First-principles data

crystal & method & formation energy from the elements [eV per atom] \\
\hline
ullmannite-type BiIrSe & DFT-LDA & -0.29 \\